Computed values

formula & space group & system & theory & remark & vacuum work function [eV] \\
\hline
Sc5S2 & C2/c & (001) surface, 15.5 Å film & DFT-r2SCAN & - & 3.37 \\
(101) Ru3TaGe2 surface & P4/mmm & 11.4 Å film & HSE12 & - & 4.61 \\
(110) PdPtMgGe surface & F-43m & 6.6 Å film & DFT-PBEsol & - & 4.46 \\
(11-20) In2TeSe surface & R-3m & 6.4 Å film & WC & - & 4.55 \\
Ga2Au & - & (111) film, about 10 Å thick, with Sb for the outermost Ga & rSCAN & - & 4.34 \\
Ga2V6C & - & (101) film, about 9 Å thick (on the ordered crystal's own axes), with Ta for the outermost V & DFT-PBEsol & - & 4.06 \\
BaBi3 & Pm-3m & (111) surface, 11.7 Å film & TASK & - & 2.64 \\
CoSe & R-3m & sheet, 1 layer & DFT-HSE06 & - & 4.56 \\
(110) GaCuRhTa surface & F-43m & 6.5 Å film & DFT-PBEsol & - & 4.60 \\
UFe2Si2 & I4/mmm & (100) surface, 7.8 Å film & SOGGA & doubtful & 4.35 \\
(010) CuAuF6 surface & P21/c & 13.8 Å film & DFT-PBEsol & - & 8.52 \\
(100) InPd2Th2 surface & P4/mbm & 15.6 Å film & DFT-PBEsol & - & 3.24 \\
AgCu & P4/mmm & (110) surface, 8.2 Å film & vdW-DF-C09 & - & 4.42 \\
(110) AuNbZr2 surface & P4/mmm & 4.8 Å film & DFT-PBEsol & - & 4.04 \\
(110) RhNb8 surface & I4/mmm & 20.5 Å film & r2SCAN+rVV10 & - & 4.67 \\
Zr3InC & C2/m & (110) surface, 8.4 Å film & SG4 & - & 3.32 \\
(100) PdBaSi3 surface & I4mm & 4.4 Å film & DFT-HSE06 & - & 3.42 \\
(110) Pt2RuSc3 surface & P4/mmm & 9.3 Å film & DFT-r2SCAN & - & 3.90 \\
Ni8Nb & - & (100) film, about 11 Å thick ({110} on the underlying cubic axes) & DFT-HSE06 & doubtful & 4.37 \\
(10-10) ZnRhY surface & P-62m & 18.3 Å film & r2SCAN+rVV10 & - & 3.13 \\
NbTe2 & P-6m2 & sheet, 2 layers & HSEsol & - & 5.34 \\
Cu2ZnO3 & Pmmn & (100) surface, 5.9 Å film & DFT-r2SCAN & - & 4.64 \\
(110) IrRuO4 surface & I41md & 8.9 Å film & DFT-r2SCAN & - & 5.93 \\
(110) Mo3Nb2 surface & P4/mmm & 4.5 Å film & r2SCAN+SOC & - & 4.41 \\
Ga3PtRu2 & - & (010) film, about 13 Å thick ({110} on the underlying cubic axes) & DFT (LDA) & - & 5.05 \\
Ti3TaMn2 & - & (101) film, about 11 Å thick (on the ordered crystal's own axes), with Re for the outermost Mn & DFT-PBEsol & - & 4.10 \\
Ga2Ta4C & - & (100) film, about 7 Å thick (on the ordered crystal's own axes), with Ti for the outermost Ta & DFT-PBEsol & - & 4.23 \\
(11-20) Cu5AgNi surface & R3m & 6.5 Å film & r2SCAN+rVV10 & - & 4.39 \\
(110) Cu5Au4Ni surface & P4/mmm & 7.9 Å film & r2SCAN+rVV10 & - & 5.00 \\
YHfN2 & R-3m & (11-20) surface, 9.8 Å film & DFT-r2SCAN & - & 2.83 \\
(100) SnCu2Te3 surface & Imm2 & 4.3 Å film & DFT-PBEsol & doubtful: this method may have relaxed the cell to another structure than the given one & 4.83 \\
Sc2Te & - & (100) film, about 8 Å thick, with Al for the outermost Sc & vdW-DF3-opt1 & - & 3.69 \\